GGA-PBEsol predicts that the (100) surface of CoSiW [Pnma, #62] (9.0 Å film) has a mean nearest-neighbor separation of 2.327 Å, an extent of the slab's atomic coordinates along the surface normal of 8.698 Å and a shortest interatomic distance of 2.206 Å. GGA-PBEsol predicts that the (111) surface of fluorite-type CoSi2 [Fm-3m, #225] (9.2 Å film) has a mean nearest-neighbor separation of 2.287 Å, an extent of the slab's atomic coordinates along the surface normal of 7.593 Å and a shortest interatomic distance of 2.272 Å.